DFT results

With vdW-DF-cx, we obtain for Li₄H₃I (space group Pm-3m) (remark: doubtful: the cell and its end members may not have kept one structure) an energy of mixing from LiH and LiI in the Fm-3m structure of 348.6 meV/atom.